Calculated properties

Within r²SCAN, monoclinic (P21/c) ZrO2 with Ga on 3.12% of the cation sites and Nb on 3.12% of the cation sites (stress-free, one quasi-random Zr30GaNbO64 cell) (remark: not checked against measurements) is found to have a mean high-frequency relative permittivity of 4.89.

the reaction cymene* + O* → cyclo[C(CH(CH3)2)CHCHC(CH2)CHCH]* + OH* on Ru(0001) (cymene: p-cymene) was studied in rev-vdW-DF2 (remark: this method missed its lab check), where its activation energy E_a (reference: reactants adsorbed separately) equals 1.27 eV.

Within optB88-vdW on rev-vdW-DF2 geometries, an ordered monolayer of the thiol C8H18S (R-SH → RS* + ½ H2, R = octyl) on pristine (100) facet of Cu (3.94 molecules per nm², 1 per cell) (remark: not checked against measurements; without the metal adatoms that real thiolates bind) is found to have a reaction energy per molecule relative to the uncoated surface and gas-phase molecules (negative = favorable) of -2.27 eV.

A surface Ti atom (bonded to 3 O, and to O and C of the adsorbate; 0.7 Å above the adsorbate-free surface's top heavy atom) beside intact adsorbed hexafluoroacetylacetone (enol) on (111)-oriented TiN with O on every N site of the next growth layer and H attached to one of every three such O atoms (coverage 1.08 per nm²) was studied in r2SCAN ΔSCF on r2SCAN+rVV10 geometries (remark: its lab check passed, but had no case like this; an idealized termination; its calibration, in a metal, may not carry over; a bond of the surface opens), where its Ti 2p3/2 XPS peak position on a Fermi-referenced binding-energy scale calibrated with one measured line equals 455.55 eV.